Simulation summary

## ordered ZnSiAs1.5P0.5 [No. 5]
r2SCAN+rVV10 results
maximum directional lattice thermal conductivity at room temperature from the Boltzmann transport equation with r2SCAN: 22.82 W m-1 K-1

## Y6ScS8 [Fm-3m]
r2SCAN+rVV10 results
E_f: -2.36 eV per atom

## YRh4Ge2 [No. 62]
r2SCAN results
net magnetic moment μ: 0.00 μB per atom

## Sr3Si4 [No. 71]
r2SCAN results
E_f: -0.48 eV per atom

## CaLaFeVO6 [No. 7]
r2SCAN results
volumetric mass density: 5.53 g/cm^3
energy above the lowest-energy combination of other phases: 30 meV per atom
E_coh: 6.13 eV per atom
DOS at the Fermi level: 0.20 per eV per atom

## Sn5SbTe4 [No. 166]
r2SCAN+rVV10 results
volumetric mass density: 6.62 g/cm^3
energy above the lowest-energy combination of other phases: 14 meV per atom
E_coh: 3.23 eV per atom
DOS at the Fermi level: 0.35 per eV per atom

## K2MgTe2 [No. 72]
r2SCAN results
net magnetic moment μ: 0.00 μB per atom

## YPdAl4Ge2 [No. 166]
r2SCAN, intrinsic part, bands filled at 300 K results
r²SCAN intrinsic SHC for a spin current polarized along its flow direction: 21 ħ/e S/cm
r2SCAN SHC: 6 ħ/e S/cm

## HfNbInC [No. 186], pair: Hf Nb
PET-MAD, in a cluster expansion on structures that the potential relaxed and DFT didn't results
antisite fraction at 1000 K from an MLIP-based cluster expansion: 50 %
ordering energy from an MLIP-based cluster expansion: -8 meV per atom

## Hf5Ge3 [No. 193]
r2SCAN+rVV10, for the best-conducting or the mean polarisation results
remark: above a zero of ε1 at 1.25 eV that is too damped to count
energy of the lowest-lying plasmon mode for the most conducting or the mean polarization: 18.93 eV

## stibnite Sb2S3
HSE06 results
theoretical band gap E_g: 1.82 eV
measured: band gap = 1.7 eV (antimonite)

## Sr2CoSbO6 [No. 12]
r2SCAN+U+rVV10 results
E_f: -2.30 eV per atom

## Ca3Hf2O7 [No. 36]
r2SCAN results
maximum directional lattice thermal conductivity at room temperature from the Boltzmann transport equation with r2SCAN: 4.20 W m-1 K-1

## TiTa2Mo [Immm]
Ziman's formula (on r2SCAN's electron-phonon coupling, with PBEsol's spin-orbit correction) results
(1/ρ)(dρ/dT) of the phonon-limited resistivity at room temperature in r2SCAN with any SOC correction: 0.363 % per K

## Heusler Co2ZnGe
r2SCAN+DMFT at 600 K with a fixed double counting results
remark: with mostly assumed scattering
κ_e(600 K) from paramagnetic DMFT: 38.0 W m-1 K-1

## Sc2Ge2O7 [Fd-3m], (100) surface
r2SCAN results
surface energy σ: 2.12 J/m2

## Hf2NbTe2 [No. 139]
Ziman's formula (on r2SCAN's electron-phonon coupling, with PBEsol's spin-orbit correction) results
(1/ρ)(dρ/dT) of the phonon-limited resistivity at room temperature in r2SCAN with any SOC correction: 0.354 % per K

## LuNb2B4 [Immm]
Ziman's formula (on r2SCAN's electron-phonon coupling, with PBEsol's spin-orbit correction) results
phonon-limited temperature coefficient of resistivity α (300 K): 0.476 % per K

## Nb2AsS10 [P21212], orbitals: As Nb S
r2SCAN+D4 results
theoretical minimum vertical gap of the isolated monolayer minus its band gap: 0.04 eV
single-layer E_vac − E_VBM (E_vac − E_F for a metal): 5.32 eV
vacuum level difference across the freestanding monolayer: 0.00 eV
theoretical band gap shift of the free-standing single layer relative to the bulk: 0.29 eV
net magnetic moment per unit area of a freestanding monolayer: 0 μB per nm²

## AuAsS [No. 29], wavelength: 980, thickness: 1500, diameter: 20, bias: 2, gap: G0W0, bands: hse06
a photodiode's simulation (drift-diffusion, with G0W0's gap, HSE06's carriers and r2SCAN+rVV10's spectrum) results
photodiode f_3dB: 9.71 GHz
quantum efficiency at a wavelength of 980 nm: 98 %
bandwidth × quantum efficiency: 9.54 GHz
photocurrent density at saturation: 1252.4 A/cm²

## Ho2CdH2 [No. 139]
r2SCAN results
remark: 4f moments left out
net magnetic moment μ: 0.00 μB per atom

## BaCu2O4 [No. 65]
r2SCAN+U results
shear modulus: 28 GPa
Young's modulus: 75 GPa

## ordered Mg0.5Zn0.5S [No. 33], wavelength: 355, thickness: 2000, diameter: 80, bias: 5, gap: HSE06, bands: semilocal
a photodiode's simulation (drift-diffusion, with HSE06's gap and AMSET on r2SCAN's bands) results
remark: for evenly absorbed light, since the calculation absorbs none
photodiode f_3dB: 1.12 GHz
photocurrent density at saturation: 183.1 A/cm²

## AgZn2GaSe4 [I-4]
r2SCANh results
static dielectric constant: 9.6

## La2MgNiO6 [No. 148]
r2SCAN+U+rVV10 results
theoretical min. direct gap: 1.81 eV

## Sc4Ir2Pd [No. 139]
r2SCAN results
shear modulus: 48 GPa
Young's modulus: 124 GPa

## MnFeCo6 [Amm2]
PBEsol results
mean current spin polarization ⟨P⟩ (e-ph scattering only): 90 %
phonon-limited current spin polarization P, maximized over direction: 91 %
magnitude of the average transport spin polarization (electron–phonon scattering only): 90 %
ρ_el-ph (T = 300 K, lowest-resistivity direction): 7.17 μΩ-cm

## (01-15) Fe4CoAl2 surface [No. 166]
r2SCAN results
vacuum work function: 3.92 eV

## IrGe [Pnma]
r2SCAN results
net magnetic moment μ: 0.00 μB per atom

## Cs3Cu3P2 [No. 166]
r2SCAN results
E_f: -0.39 eV per atom

## α-Al2O3 [R-3c], temperature: 900
Boltzmann equation in r2SCAN results
BTE-calculated mean phonon thermal conductivity κ_ph at 900 K using the r²SCAN functional: 10.41 W m-1 K-1
minimum principal component of κ_ph(900 K) from the BTE at the r²SCAN level: 10.21 W m-1 K-1
highest-to-lowest directional ratio of lattice thermal conductivity κ_l at 900 K obtained by solving the BTE with r2SCAN force constants: 1.06
average phonon linewidth-to-frequency ratio at 900 K from the Boltzmann transport equation with r2SCAN: 2.87 %
off-diagonal fraction κ_OD/κ_L at 900 K (BTE, r2SCAN): 13.23 %

## chalcopyrite AgGaSe2 [No. 122]
r2SCAN results
E_f: -0.54 eV per atom
measured: formation enthalpy = -239.4 kJ/mol, or -0.6203 eV/atom (298 K, EMF)